Computed values

Calculations on AgCu3Cl4 in I-42m with r2SCAN shifted to the HSE06 gap yield a computed absorption threshold measured from the band-gap energy of 0.02 eV, an optical absorption edge at 10 μm⁻¹ (direct transitions only) of 4.68 eV, a 589 nm absorption coefficient due to k-conserving transitions of 0.00 per μm and an ideal solar cell efficiency for a 0.5 μm thick absorber with direct absorption only of 18.0 %.